formula; symmetry; case; theory; electron effective mass [m0]
AuBS2; I-42d; on the lattice of AgBS2; DFT-PBEsol; 0.22
Si2CO6; C2, #5; -; DFT (LDA); 0.54
Mg2Zn3O5; Cm; -1% biaxial strain in the (001) plane; DFT-r2SCAN; 0.28
CdSnO2; Imma; -; DFT-r2SCAN; 0.82